[G0W0@ωB97X-D3(BJ)//ωB97X-D3(BJ)] gaseous LaCl2(NEtMe), name: dichloro(ethylmethylamido)lanthanum (remark: not checked against measurements): binding energy of occupied level 13 (counted from the highest, with levels of like energy grouped) = 15.9 eV, binding energy of occupied level 14 (counted from the highest, with levels of like energy grouped) = 16.2 eV, binding energy of occupied level 15 (counted from the highest, with levels of like energy grouped) = 19.4 eV, binding energy of occupied level 16 (counted from the highest, with levels of like energy grouped) = 21.6 eV, binding energy of occupied level 17 (counted from the highest, with levels of like energy grouped) = 22.9 eV, binding energy of occupied level 18 (counted from the highest, with levels of like energy grouped) = 24.2 eV
[G0W0@ωB97X-D3(BJ)//ωB97X-D3(BJ)] gaseous NiF2, name: nickel difluoride (remark: not checked against measurements): binding energy of occupied level 13 (counted from the highest, with levels of like energy grouped) = 35.9 eV, binding energy of occupied level 14 (counted from the highest, with levels of like energy grouped) = 36.4 eV
[G0W0@ωB97X-D3(BJ)//ωB97X-D3(BJ)] gaseous Si(OH)(OMe)2, name: hydroxodimethoxosilicon (remark: not checked against measurements): binding energy of occupied level 13 (counted from the highest, with levels of like energy grouped) = 16.5 eV, binding energy of occupied level 14 (counted from the highest, with levels of like energy grouped) = 17.2 eV, binding energy of occupied level 15 (counted from the highest, with levels of like energy grouped) = 18.8 eV, binding energy of occupied level 16 (counted from the highest, with levels of like energy grouped) = 22.7 eV, binding energy of occupied level 17 (counted from the highest, with levels of like energy grouped) = 31.1 eV, binding energy of occupied level 18 (counted from the highest, with levels of like energy grouped) = 31.8 eV
[G0W0@ωB97X-D3(BJ)//ωB97X-D3(BJ)] gaseous SnEt3, name: triethyltin (remark: not checked against measurements): binding energy of occupied level 13 (counted from the highest, with levels of like energy grouped) = 19.9 eV, binding energy of occupied level 14 (counted from the highest, with levels of like energy grouped) = 20.2 eV, binding energy of occupied level 15 (counted from the highest, with levels of like energy grouped) = 23.8 eV
[G0W0@ωB97X-D3(BJ)//ωB97X-D3(BJ)] gaseous Pd(acac), name: (acetylacetonato)palladium (remark: not checked against measurements): binding energy of occupied level 13 (counted from the highest, with levels of like energy grouped) = 12.4 eV, binding energy of occupied level 14 (counted from the highest, with levels of like energy grouped) = 12.9 eV, binding energy of occupied level 15 (counted from the highest, with levels of like energy grouped) = 13.6 eV, binding energy of occupied level 16 (counted from the highest, with levels of like energy grouped) = 13.6 eV, binding energy of occupied level 17 (counted from the highest, with levels of like energy grouped) = 14.2 eV, binding energy of occupied level 18 (counted from the highest, with levels of like energy grouped) = 14.4 eV
[G0W0@ωB97X-D3(BJ)//ωB97X-D3(BJ)] gaseous CuCp(NH3), name: ammine(cyclopentadienyl)copper (remark: not checked against measurements): binding energy of occupied level 13 (counted from the highest, with levels of like energy grouped) = 25.7 eV, binding energy of occupied level 14 (counted from the highest, with levels of like energy grouped) = 29.5 eV
[G0W0@ωB97X-D3(BJ)//ωB97X-D3(BJ)] gaseous FeCl(CO)2, name: dicarbonylchloroiron (remark: not checked against measurements; a ground state's spin is unsure): binding energy of occupied level 13 (counted from the highest, with levels of like energy grouped) = 15.7 eV, binding energy of occupied level 14 (counted from the highest, with levels of like energy grouped) = 16.0 eV, binding energy of occupied level 15 (counted from the highest, with levels of like energy grouped) = 16.6 eV, binding energy of occupied level 16 (counted from the highest, with levels of like energy grouped) = 16.7 eV, binding energy of occupied level 17 (counted from the highest, with levels of like energy grouped) = 17.0 eV, binding energy of occupied level 18 (counted from the highest, with levels of like energy grouped) = 20.0 eV
[G0W0@ωB97X-D3(BJ)//ωB97X-D3(BJ)] gaseous CoCp(N2), name: (cyclopentadienyl)(dinitrogen)cobalt (remark: not checked against measurements): binding energy of occupied level 13 (counted from the highest, with levels of like energy grouped) = 13.4 eV, binding energy of occupied level 14 (counted from the highest, with levels of like energy grouped) = 13.6 eV, binding energy of occupied level 15 (counted from the highest, with levels of like energy grouped) = 16.0 eV, binding energy of occupied level 16 (counted from the highest, with levels of like energy grouped) = 16.6 eV, binding energy of occupied level 17 (counted from the highest, with levels of like energy grouped) = 17.2 eV, binding energy of occupied level 18 (counted from the highest, with levels of like energy grouped) = 17.7 eV
[G0W0@ωB97X-D3(BJ)//ωB97X-D3(BJ)] gaseous GeCl3(OPh), name: trichloro(phenoxy)germane: binding energy of occupied level 13 (counted from the highest, with levels of like energy grouped) = 14.8 eV, binding energy of occupied level 14 (counted from the highest, with levels of like energy grouped) = 15.2 eV, binding energy of occupied level 15 (counted from the highest, with levels of like energy grouped) = 15.2 eV, binding energy of occupied level 16 (counted from the highest, with levels of like energy grouped) = 15.9 eV, binding energy of occupied level 17 (counted from the highest, with levels of like energy grouped) = 16.4 eV, binding energy of occupied level 18 (counted from the highest, with levels of like energy grouped) = 17.4 eV
[G0W0@ωB97X-D3(BJ)//ωB97X-D3(BJ)] gaseous SiOCl, name: chlorooxosilicon (remark: not checked against measurements): binding energy of occupied level 13 (counted from the highest, with levels of like energy grouped) = 29.5 eV
[G0W0@ωB97X-D3(BJ)//ωB97X-D3(BJ)] gaseous SiH(NMe2)3, name: tris(dimethylamino)silane (3DMAS): binding energy of occupied level 13 (counted from the highest, with levels of like energy grouped) = 17.4 eV
[G0W0@ωB97X-D3(BJ)//ωB97X-D3(BJ)] gaseous Al(iPr)2, name: diisopropylaluminium (remark: not checked against measurements): binding energy of occupied level 13 (counted from the highest, with levels of like energy grouped) = 22.1 eV, binding energy of occupied level 14 (counted from the highest, with levels of like energy grouped) = 24.4 eV
[G0W0@ωB97X-D3(BJ)//ωB97X-D3(BJ)] gaseous SeMe(OSiMe3), name: methyl(trimethylsiloxo)selenium (remark: not checked against measurements): binding energy of occupied level 13 (counted from the highest, with levels of like energy grouped) = 20.4 eV, binding energy of occupied level 14 (counted from the highest, with levels of like energy grouped) = 22.1 eV, binding energy of occupied level 15 (counted from the highest, with levels of like energy grouped) = 22.9 eV, binding energy of occupied level 16 (counted from the highest, with levels of like energy grouped) = 23.9 eV, binding energy of occupied level 17 (counted from the highest, with levels of like energy grouped) = 30.1 eV
[G0W0@ωB97X-D3(BJ)//ωB97X-D3(BJ)] gaseous CrO2(NEtMe)2, name: bis(ethylmethylamido)dioxochromium (remark: not checked against measurements): binding energy of occupied level 13 (counted from the highest, with levels of like energy grouped) = 13.9 eV, binding energy of occupied level 14 (counted from the highest, with levels of like energy grouped) = 14.2 eV, binding energy of occupied level 15 (counted from the highest, with levels of like energy grouped) = 15.2 eV, binding energy of occupied level 16 (counted from the highest, with levels of like energy grouped) = 15.2 eV, binding energy of occupied level 17 (counted from the highest, with levels of like energy grouped) = 16.0 eV, binding energy of occupied level 18 (counted from the highest, with levels of like energy grouped) = 16.5 eV
[G0W0@ωB97X-D3(BJ)//ωB97X-D3(BJ)] gaseous MoO2MeCl, name: chloro(methyl)dioxomolybdenum (remark: not checked against measurements): binding energy of occupied level 13 (counted from the highest, with levels of like energy grouped) = 22.9 eV, binding energy of occupied level 14 (counted from the highest, with levels of like energy grouped) = 25.1 eV, binding energy of occupied level 15 (counted from the highest, with levels of like energy grouped) = 28.5 eV
[G0W0@ωB97X-D3(BJ)//ωB97X-D3(BJ)] gaseous ZrCl3(NHtBu), name: (tert-butylamido)trichlorozirconium (remark: not checked against measurements): binding energy of occupied level 13 (counted from the highest, with levels of like energy grouped) = 15.8 eV, binding energy of occupied level 14 (counted from the highest, with levels of like energy grouped) = 15.9 eV, binding energy of occupied level 15 (counted from the highest, with levels of like energy grouped) = 16.6 eV, binding energy of occupied level 16 (counted from the highest, with levels of like energy grouped) = 18.9 eV, binding energy of occupied level 17 (counted from the highest, with levels of like energy grouped) = 22.9 eV, binding energy of occupied level 18 (counted from the highest, with levels of like energy grouped) = 24.2 eV